Computed values

Formula & System & Method & Remark & Result \\
\hline
amorphous InGaZnO4 & O atom (of a hydroxyl; neighbours Zn at 1.94 Å (which has 4 O), In at 2.09 Å (5 O); H at 0.972 Å; 0.97 Å from the defect) at interstitial H (charge +1; as a hydroxyl; nearest metals In at 2.6 Å, Ga at 2.7 Å, Zn at 2.7 Å, Zn at 2.8 Å and Ga at 3.0 Å), 1 eV broadening, energy scale calibrated to ZnO's measured peak & r²SCAN with half a core hole & not checked against measurements; a learned potential made the glass & O K-edge XANES peak height (absolute cross section, peak 1 of 3) 0.79 Mb; σ$_{abs}$ at O K-edge peak 2 of 3 0.94 Mb; O K-edge XANES intensity at the top of peak 3 of 3 (as a cross section) 1.02 Mb \\
amorphous mixed oxide of indium, gallium and zinc in the atomic proportions 1:3:6 & O atom (neighbours Zn at 1.97 Å (which has 4 O), Zn at 2.01 Å (5 O), Zn at 2.05 Å (5 O), In at 2.10 Å (6 O)), pristine, quenched model 1, 1 eV broadening, energies calibrated against the measured ZnO peak & r²SCAN with a full core hole & not checked against measurements; a learned potential made the glass & O K-edge XANES peak height (absolute cross section, peak 1 of 3) 1.02 Mb; σ$_{abs}$ at O K-edge peak 2 of 3 0.75 Mb; O K-edge XANES intensity at the top of peak 3 of 3 (as a cross section) 0.44 Mb \\
amorphous mixed oxide of indium, gallium and zinc in the atomic proportions 4:2:3 & O atom (neighbours Ga at 1.89 Å (which has 4 O), Ga at 1.92 Å (5 O), In at 2.29 Å (5 O), In at 2.30 Å (6 O)), pristine, quenched model 1, 1 eV broadening, energies calibrated against the measured ZnO peak & r²SCAN with half a core hole & not checked against measurements; a learned potential made the glass & O K-edge XANES peak height (absolute cross section, peak 1 of 3) 1.16 Mb; σ$_{abs}$ at O K-edge peak 2 of 3 1.09 Mb; O K-edge XANES intensity at the top of peak 3 of 3 (as a cross section) 0.89 Mb \\
amorphous mixed oxide of indium, gallium and zinc in the atomic proportions 1:1:4 & mean spectrum of 8 random O atoms, pristine, quenched model 2, 1 eV broadening, energies calibrated against the measured ZnO peak & LAK with a full core hole on r²SCAN geometries & not checked against measurements; a learned potential made the glass & oxygen K-shell absorption cross-section σ at the spectrum's only peak 1.04 Mb \\
amorphous mixed oxide of indium, gallium and zinc in the atomic proportions 2:1:2 & O atom (neighbours Ga at 1.83 Å (which has 4 O), Ga at 1.86 Å (3 O), Zn at 1.93 Å (4 O); 2.71 Å from the defect) at an O vacancy (charge 0; the missing O was bonded to 3 In and 1 Ga; nearest metals Ga at 1.8 Å, In at 2.0 Å, In at 2.4 Å, In at 2.5 Å and Ga at 3.5 Å), 1 eV broadening, energies calibrated against the measured ZnO peak & LAK with a full core hole on r²SCAN geometries & not checked against measurements; a learned potential made the glass & O K-edge XANES peak height (absolute cross section, peak 1 of 4) 0.96 Mb; σ$_{abs}$ at O K-edge peak 2 of 4 0.77 Mb; O K-edge XANES intensity at the top of peak 3 of 4 (as a cross section) 0.60 Mb; absolute height of the 4th of 4 oxygen K-edge XAS peaks 0.50 Mb \\
amorphous mixed oxide of indium, gallium and zinc in the atomic proportions 5:1:3 & O atom (neighbours In at 2.08 Å (which has 5 O), In at 2.16 Å (6 O), In at 2.19 Å (5 O), In at 2.33 Å (6 O); 2.54 Å from the defect) at an O vacancy (charge 0; the missing O was bonded to 3 In and 1 Zn; nearest metals Zn at 1.6 Å, In at 2.0 Å, In at 2.2 Å, In at 2.4 Å and In at 3.6 Å), 1 eV broadening, energies calibrated against the measured ZnO peak & r²SCAN with a full core hole & not checked against measurements; a learned potential made the glass; it may ionize in a larger cell & O K-edge XANES peak height (absolute cross section, peak 1 of 3) 0.93 Mb; σ$_{abs}$ at O K-edge peak 2 of 3 0.72 Mb; O K-edge XANES intensity at the top of peak 3 of 3 (as a cross section) 0.61 Mb \\
amorphous mixed oxide of indium, gallium and zinc in the atomic proportions 2:1:1 & O atom (neighbours Zn at 1.90 Å (which has 4 O), In at 2.09 Å (6 O), In at 2.15 Å (7 O)), pristine, quenched model 2, 1 eV broadening, energies calibrated against the measured ZnO peak & LAK with a full core hole on r²SCAN geometries & not checked against measurements; a learned potential made the glass & O K-edge XANES peak height (absolute cross section, peak 1 of 5) 0.82 Mb; σ$_{abs}$ at O K-edge peak 2 of 5 0.82 Mb; O K-edge XANES intensity at the top of peak 3 of 5 (as a cross section) 0.81 Mb; absolute height of the 4th of 5 oxygen K-edge XAS peaks 0.36 Mb; absolute height of the 5th of 5 oxygen K-edge XAS peaks 0.34 Mb \\
amorphous In-Ga-Zn oxide (In:Ga:Zn = 10:1:1) & O atom (of a hydroxyl; neighbours In at 2.24 Å (which has 6 O), In at 2.28 Å (6 O), In at 2.36 Å (6 O); H at 0.974 Å; 0.97 Å from the defect) at interstitial H (charge +1; as a hydroxyl; nearest metals In at 2.5 Å, In at 2.6 Å, In at 2.7 Å, In at 2.9 Å and In at 3.1 Å), 1 eV broadening, energy scale calibrated to ZnO's measured peak & r²SCAN with half a core hole & not checked against measurements; a learned potential made the glass; includes a lasting rearrangement of the glass & oxygen K-shell absorption cross-section σ at the spectrum's only peak 1.25 Mb \\
amorphous mixed oxide of indium, gallium and zinc in the atomic proportions 1:2:1 & O atom (neighbours Ga at 1.84 Å (which has 4 O), Ga at 1.92 Å (4 O), Zn at 2.03 Å (4 O); 2.14 Å from the defect) at an O vacancy (charge 0; the missing O was bonded to 1 In, 2 Ga and 1 Zn; nearest metals Ga at 1.6 Å, In at 1.7 Å, Ga at 2.1 Å, Zn at 2.5 Å and Zn at 3.6 Å), 1 eV broadening, energies calibrated against the measured ZnO peak & r²SCAN with a full core hole & not checked against measurements; a learned potential made the glass & O K-edge XANES peak height (absolute cross section, peak 1 of 3) 0.84 Mb; σ$_{abs}$ at O K-edge peak 2 of 3 0.84 Mb; O K-edge XANES intensity at the top of peak 3 of 3 (as a cross section) 0.55 Mb \\
amorphous mixed oxide of indium, gallium and zinc in the atomic proportions 5:1:6 & O atom (of a hydroxyl; neighbours In at 2.16 Å (which has 6 O), Zn at 2.16 Å (5 O), Zn at 2.18 Å (5 O); H at 0.966 Å; 0.97 Å from the defect) at interstitial H (charge +1; as a hydroxyl; nearest metals Zn at 2.6 Å, Zn at 2.6 Å, In at 2.6 Å, Zn at 2.8 Å and Zn at 2.8 Å), 1 eV broadening, energies calibrated against the measured ZnO peak & r²SCAN with half a core hole & not checked against measurements; a learned potential made the glass; includes a lasting rearrangement of the glass & O K-edge XANES peak height (absolute cross section, peak 1 of 4) 0.87 Mb; σ$_{abs}$ at O K-edge peak 2 of 4 1.01 Mb; O K-edge XANES intensity at the top of peak 3 of 4 (as a cross section) 0.97 Mb; absolute height of the 4th of 4 oxygen K-edge XAS peaks 0.51 Mb \\